Computed values

| formula | space group | case | theory | remark | result |
|---|---|---|---|---|---|
| Al2O3 (amorphous, surface OH: 7.2 nm⁻²) | - | band of the O-H stretch of OH bonded to two Al (the 2nd highest in wavenumber of 3 such; one mode per cell), 1.1 nm² supercell | rev-vdW-DF2 | such values missed their lab check in r2SCAN+rVV10; one small patch, and a learned potential made the glass | harmonic vibrational wavenumber ν̃ 3591 cm-1 |
| (2×1)-reconstructed Si(001) with all other surface sites left bare | - | band of the Ge-Cl stretch of Cl bonded to Ge (one mode per cell) at the reacting site before the step Cl* + H* → HCl(g) (at neighbouring atoms of two dimers in one row (Ge-Cl and Ge-H)), 2.4 nm² supercell | rev-vdW-DF2 | - | harmonic vibrational wavenumber ν̃ 350 cm-1 |
| zinc-blende SiGe | F-43m | N on Si's site, an ordered alloy, charge +1, Td symmetry, local vibrational mode: the only one, 3-fold degenerate | PBEsol at r2SCAN's lattice | - | harmonic mode frequency ω (64-site supercell, Brillouin zone sampled at one point) 411 cm-1 |
| beta-Si3N4 | P63/m, No. 176 | O interstitial defect neighboring an O interstitial defect, charge -1, C1 symmetry, local vibrational mode: the only one, mainly a stretch of N-N | HSE06 at r2SCAN's lattice | - | ω_harm 1289 cm-1 |
| germanium (100)-(2×1) surface with one OH group and one hydrogen atom per dimer and the groups lined up on one side of the row | - | band of the Ge-O stretch of OH bonded to Ge (2 modes per cell) at the reacting site before the step O-H* + Hf(NMe2)4 → O-Hf(NMe2)3* + HNMe2, 1.3 nm² supercell | r2SCAN+rVV10 | - | harmonic freq. (intensity-weighted avg.) 651 cm-1; harmonic vibrational frequency upon H-to-D isotopic substitution 640 cm-1 |
| NH2-functionalized (101) face of α-cristobalite SiO2 (4.9 groups/nm²) | - | band of the bend of NH bonded to Hf and Si (one mode per cell) at the reacting site after the step N-H* + Hf(NEtMe)4 → N-Hf(NEtMe)3* + HNEtMe, 1.6 nm² supercell | DFT-PBEsol | such values missed their lab check in r2SCAN+rVV10; one of several forms of this termination; the product may have lower forms | harmonic vibrational wavenumber ν̃ 1010 cm-1 |
| HfO2 | Pca21 | C on O's site next to interstitial H, charge -3, at a 4-fold site of O, C1 symmetry, local vibrational mode: the 3rd highest of 4 | RPBE at r2SCAN's lattice | - | ω_harm 1043 cm-1 |
| gaseous PdOBr⁺ | - | triplet, cation of: bromooxopalladium | ωB97X-D3(BJ) | a ground state's spin is unsure | harmonic vibrational frequency of mode 1 of 4 (ascending order) 77 cm-1; harmonic vibrational frequency of mode 2 of 4 (ascending order) 90 cm-1; harmonic vibrational frequency of mode 3 of 4 (ascending order) 179 cm-1; harmonic vibrational frequency of mode 4 of 4 (ascending order) 634 cm-1 |
| gaseous Fe(CO) | - | name: carbonyliron | ωB97X-D3(BJ) | a ground state's spin is unsure; the neutral has a lower form | harmonic vibrational frequency of mode 1 of 4 (ascending order) 214 cm-1; harmonic vibrational frequency of mode 2 of 4 (ascending order) 216 cm-1; harmonic vibrational frequency of mode 3 of 4 (ascending order) 394 cm-1; harmonic vibrational frequency of mode 4 of 4 (ascending order) 2100 cm-1 |
| zircon-type HfSiO4 | - | Hf vacancy neighboring P at the Si position, charge -1, C1 symmetry, local vibrational mode: the highest of 2 found about its light atoms, mainly a stretch of O-P | HSE06 at r2SCAN's lattice | its lab check passed, but had no case like this; further local modes may be missing; may lie within the host's longitudinal optical band | ω_harm 1195 cm-1 |
| sphalerite (ZnS) | - | H interstitial defect neighboring Na at the Zn position, charge 0, C3v symmetry, local vibrational mode: the 8th highest of 8, 2-fold degenerate, in a phonon gap | DFT (r2SCAN) | its lab check passed, but had no case like this | ω_harm 226 cm-1 |
| w-AlN | - | H interstitial defect neighboring O at the N position, charge 0, Cs symmetry, local vibrational mode: the 3rd highest of 3 | HSE06 at r2SCAN's lattice | - | ω_harm 1279 cm-1 |